Calculated properties

[r²SCAN] MgCu2Ga [I-4m2, No. 119]: average nearest-neighbor distance ⟨dNN⟩ = 2.669 angstrom, a-axis lattice constant = 3.774 angstrom, unit cell dimension c = 7.836 angstrom, average distance from the Cu site to its 12 nearest neighbors = 2.703 angstrom
[r²SCAN] CuZnHgBSe4 [I-4, No. 82], +1% uniaxial deformation along [100]: direction-averaged hole mass mh (harmonic mean) = 0.291 m_0, strain energy = 0.380 meV/atom, uniaxial stress (tension positive) = 0.607 GPa
[HISS] L10 VRh: density of states N(E) averaged over approximately EF ± 0.2 eV = 0.727 states/eV per atom, mean Fermi velocity ⟨vF⟩ = 6.392 10⁵ m/s
[r²SCAN] Ta12AlSi5C6 [P-62m, No. 189]: density of states N(E) averaged over approximately EF ± 0.4 eV = 0.327 states/eV per atom
[BEEF-vdW] Co2NiSi2 [P3m1, No. 156]: calculated band gap = 0.00 eV
[WC] Fe2CoNi [P4/mmm] (remark: doubtful: it includes the strain energy of another functional's geometry): heat of formation = 0.04 eV/atom
[GGA-PBEsol] Hf2Ti4NiSb [Pm, No. 6], -0.8% isotropic strain within the (100) plane: volume = 16.9 Å^3/atom
[EAM (force field)] MoPd4Ag [Pmmm, No. 47], +1.2% isotropic strain within the (010) plane: strain energy = 1.225 meV/atom, mean in-plane normal stress in the tension-positive convention = 1.037 GPa